When Cl on S's site next to Na on Zn's site in zinc-blende ZnS (F-43m) (charge 0, atom: Na with 1 Cl at 2.55 Å and 3 S at 2.56 Å, part of the defect) is calculated with r²SCAN ΔSCF (remark: such values missed their lab check, which had only other elements), the Na 1s BE shift referenced to the sodium-on-zinc defect with charge -1 is 0.93 eV, the Na 1s initial-state CLS vs. Na_Zn (q = -1) is 0.82 eV and the final-state contribution to the Na 1s core-level shift relative to Na on the Zn site in charge state -1 is 0.11 eV.